Computed values

Compound	Symmetry	System	Theory	Result
Au2 Sn1 Zr1	P4/mmm	119Sn Mössbauer effect	r2SCAN	Sn Mössbauer isomer shift with respect to CaSnO3 or SnO2 1.95 mm/s; tin quadrupole splitting Δ -2.02 mm/s; electric field gradient (EFG) V_zz at tin nuclei 24.3 ×10²¹ V/m²; EFG asymmetry parameter η at the Sn site 0.00
La2IrAu3Al4	P-4m2	-	r2SCAN	absorption cross section per unit volume of a small sphere in water from 400 to 700 nm 22 μm²/μm³; absorption cross section per unit volume of a small sphere in water from 700 to 1350 nm 6.3 μm²/μm³